Computed values

According to r2SCAN meta-GGA, an O atom (bonded to 3 In and 1 Zn at 2.05 to 2.24 Å) in a-InGaZnO₄ cooled at a rate of 270 × 10¹² K/s (pristine, quenched model 8) (remark: such values missed their lab check; a learned potential made the glass; the sign means little, as η is near 1) has an electric quadrupole coupling constant C_Q of the O-17 nucleus of -2.42 MHz and an asymmetry ηQ of the quadrupole coupling tensor of 0.98.